Calculated properties

When substitutional zirconium on the palladium site in orthorhombic PdSe2 (on 1 of 8 sublattice sites) is calculated with DFT (r2SCAN) (remark: doubtful), the ΔE_sub is -1.83 eV. We ran DFT (r2SCAN) on substitutional iodine on the selenium site (site 2 of 3) in Mg2CdSe3 (No. 9) (on 1 of 18 sublattice sites) and found that its ΔE_sub is 2.05 eV. We ran DFT (PBEsol) on substitutional cerium on the lanthanum site (19-fold site) in La2Ti2SiO9 (No. 12) (on 1 of 4 sublattice sites) and found that its ΔE_sub is 0.65 eV. When substitutional selenium on the phosphorus site (site 3 of 6) in Ga3AlP3As (No. 25) (on 1 of 12 sublattice sites) is calculated with DFT (PBEsol), the ΔE_sub is 0.72 eV. When substitutional phosphorus on the sulfur site (next to 1 Cu, 1 Hf and 2 Sc) in ScCuHfS4 (No. 74) (on 1 of 16 sublattice sites) is calculated with hybrid DFT (HSE06) (remark: doubtful: it includes the strain energy of another functional's geometry), the ΔE_sub is 3.03 eV. We ran DFT (PBEsol) on substitutional gallium on the aluminum site (site 3 of 3) in RuNi4Al5 (No. 123) (on 1 of 20 sublattice sites) and found that its ΔE_sub is 0.50 eV. When S substituting for Se in tetradymite-type Sb2SeTe2 (R-3m) (1 in 13) is calculated with MACE-MPA-0+D3(BJ) (machine-learned potential), the ΔE_sub is -0.01 eV. We ran DFT (r2SCAN) on substitutional bismuth on the niobium site (site 2 of 2) in Ca2Nb3O8 (No. 12) (on 1 of 6 sublattice sites) and found that its ΔE_sub is 4.34 eV. We ran DFT (r2SCAN) on Hg substituting for Ga in CaGa2As2 (P63/mmc) (1 in 28) (remark: doubtful) and found that its ΔE_sub is 0.74 eV. When substitutional iron on the platinum site in FeSi-type PtAl (on 1 of 16 sublattice sites) is calculated with PET-OMat-S (machine-learned potential), the ΔE_sub is 1.78 eV. When substitutional antimony on the tellurium site (site 4 of 5) in Pt5S2Se3Te5 (No. 156) (on 1 of 15 sublattice sites) is calculated with PET-OMat-S (machine-learned potential) (remark: doubtful: it includes the strain energy of another functional's geometry), the ΔE_sub is 0.08 eV. We ran AM05 on substitutional germanium on the indium site (site 2 of 3) in Ag3CuIn4Te8 (No. 81) (on 1 of 8 sublattice sites) (remark: doubtful: it includes the strain energy of another functional's geometry) and found that its ΔE_sub is 1.16 eV. We ran DFT (PBEsol) on substitutional silver on the strontium site in SrWO4 (No. 15) (on 1 of 4 sublattice sites) and found that its ΔE_sub is 8.60 eV. We ran SOGGA on Au substituting for Co in Nb3Mo3CoAl (R3) (1 in 4) (remark: doubtful: it includes the strain energy of another functional's geometry) and found that its ΔE_sub is -0.28 eV. When substitutional vanadium on the gallium site in GaN (on 1 of 24 sublattice sites) is calculated with PET-OMat-S (machine-learned potential), the ΔE_sub is 0.28 eV. We ran TM on substitutional antimony on the tin site in CaBi2SnO6 (No. 146) (on 1 of 4 sublattice sites) (remark: doubtful: it includes the strain energy of another functional's geometry) and found that its ΔE_sub is 1.84 eV. When substitutional antimony on the vanadium site (next to 1 S and 5 Se) in Mo2V2S5Se3 (No. 6) (on 1 of 4 sublattice sites) is calculated with DFT (LDA) (remark: doubtful: it includes the strain energy of another functional's geometry), the ΔE_sub is 4.90 eV. When substitutional lithium on the palladium site in Y3PdAg2 (No. 164) (on 1 of 6 sublattice sites) is calculated with DFT (r2SCAN), the ΔE_sub is 1.77 eV. We ran DFT (r2SCAN) on substitutional lithium on the lead site (site 1 of 3) in Pb3CdSn2Se6 (No. 1) (on 1 of 6 sublattice sites) and found that its ΔE_sub is -0.69 eV. We ran SCAN+rVV10 on substitutional phosphorus on the arsenic site (site 1 of 2) in Sc8GeAs5 (No. 82) (on 1 of 10 sublattice sites) (remark: doubtful: it includes the strain energy of another functional's geometry) and found that its ΔE_sub is -0.29 eV. When substitutional boron on the carbon site (next to 4 Hf and 2 Zr) in HfZr2C3 (No. 139) (on 1 of 15 sublattice sites) is calculated with DFT (r2SCAN), the ΔE_sub is 1.36 eV. We ran BEEF-vdW on substitutional niobium on the zirconium site in YZrN2 (No. 166) (on 1 of 7 sublattice sites) (remark: doubtful: it includes the strain energy of another functional's geometry) and found that its ΔE_sub is 1.59 eV. We ran DFT (PBEsol) on substitutional carbon on the nitrogen site in Ti3GaN2 (No. 194) (on 1 of 16 sublattice sites) and found that its ΔE_sub is 1.72 eV. When Zr substituting for Pd in B2 PdAl (Pm-3m) (1 in 16) is calculated with LDA+SOC (remark: doubtful), the ΔE_sub is 2.15 eV. When P substituting for C (next to 3 Hf, 1 Nb and 2 Ta) in Hf3Ta4NbC8 (P2/m) (1 in 16) is calculated with DFT (r2SCAN), the ΔE_sub is 1.78 eV. We ran r²SCAN+D3(BJ) on substitutional iodine on the tellurium site in AgAl3As2Te2 (No. 115) (on 1 of 8 sublattice sites) (remark: doubtful: it includes the strain energy of another functional's geometry) and found that its ΔE_sub is 1.09 eV. We ran DFT (r2SCAN) on P substituting for Se in CdZn7S7Se (P3m1) (1 in 4) and found that its ΔE_sub is 1.68 eV. When substitutional sulfur on the selenium site (site 2 of 4) in Hf2ZrSnSe8 (No. 10) (on 1 of 16 sublattice sites) is calculated with MACE-MPA-0 (machine-learned potential) (remark: doubtful: it includes the strain energy of another functional's geometry), the ΔE_sub is -0.23 eV. We ran DFT (LDA) on substitutional lead on the aluminum site (next to 6 Al, 2 Cu and 6 Ni) in CoNi3Cu2Al6 (No. 38) (on 1 of 12 sublattice sites) (remark: doubtful: it includes the strain energy of another functional's geometry) and found that its ΔE_sub is 2.79 eV. We ran r²SCAN+D3(BJ)-ATM on substitutional phosphorus on the oxygen site in Sr4IrO6 (No. 167) (on 1 of 24 sublattice sites) (remark: doubtful: it includes the strain energy of another functional's geometry) and found that its ΔE_sub is 4.37 eV. We ran hybrid DFT (HSE06) on In substituting for Pd (site 4 of 5) in TaFePd14 (P4/mmm) (1 in 28) and found that its ΔE_sub is -0.85 eV. When substitutional titanium on the niobium site in FeNbGe2 (No. 129) (on 1 of 8 sublattice sites) is calculated with DFT (PBEsol), the ΔE_sub is -0.42 eV.